First-principles data

## Sr3Ca3IrPt2 (P-62m), H at an interstitial site
BEEF-vdW results
binding energy for single-H insertion: 0.50 eV
V(host + one H atom) − V(host): 1.3 Å3
H-induced change in net cell magnetic moment (one atom added): 0.00 μB

## InZrF7 (P2_1)
r2SCAN+rVV10 results
energy separation between the highest and second-highest valence bands at the VBM k-point: 0.10 eV
minimum CB to CB+1 separation ΔE_min around the CBM: 0.00 eV
minimum splitting between the top two valence bands near the VBM: 0.00 eV
energy separation between the CBM and the opposite-spin conduction band edge: 0.00 eV
energy separation between the VBM and the opposite-spin valence band edge: 0.00 eV

## NiCu3Zn (Cmmm)
r2SCAN results
density: 9.08 g/cm³
energy above the convex hull of competing phases: 18 meV atom⁻¹
cohesive energy per atom: 3.64 eV per atom
DOS at the Fermi level: 0.34 per eV per atom

## Cs2PbF6 (P-3m1)
r2SCAN results
density: 5.44 g/cm³
energy above the convex hull of competing phases: -65 meV atom⁻¹
cohesive energy per atom: 3.71 eV per atom